DFT results

At the ωB97M-V//ωB97X-D3(BJ) (ωB97X-V for some structures) level, the ligand redistribution WF₆(g) + AlI₃(g) → WF₅I(g) + AlFI₂(g) (remark: not checked against measurements; the saddle lies below the separated products; part of the path wasn't followed, so the barrier may be higher) shows an enthalpy barrier at 298 K for the singlet channel relative to the free reactants of 28.0 kJ mol⁻¹.
According to ωB97M-V//ωB97X-D3(BJ), the gas-phase reaction Ru(C2H5)Cp(CO)2 + HOSiH2OSiH2OH → Ru(OSiH2OSiH2OH)Cp(CO)2 + C2H6 (second reactant: a molecular model of a pair of neighbouring silanols; surface modeled: silica) (remark: not checked against measurements; a proton relay through the neighboring OH wasn't searched, and can be far lower; a lower saddle may exist) has a ΔHTS (298 K, singlet, step 2 of 2, vs. separated reactants) of 125.7 kJ mol⁻¹.